Computed values

We ran r2SCAN meta-GGA on the Ni2MgSi2 (100) surface in I4/mmm, #139 (5.7-Å-thick slab) and found that its surface energy σ is 1.51 J/m².
We ran MACE-MPA-0 (machine-learned potential) on the BiCoZr3 (001) surface in P21/m, #11 (13.9-Å-thick slab) and found that its surface energy σ is 1.06 J/m².